Simulation summary

At the LDA level, Cs2SiF6 (No. 225) (+2% biaxial strain in the (111) plane) shows a computed band gap E_g of 6.6 eV. At the HSE06 level, KLaSSe (R3m) shows a computed band gap E_g of 3.2 eV. At the HSE06 level, Cs3RhF6 (cesium rhodium fluoride) (No. 12) shows a computed band gap E_g of 4.7 eV. At the AM05+U level, Hg3Al2Se6 (mercury aluminum selenide) (No. 146) shows a computed band gap E_g of 0.6 eV.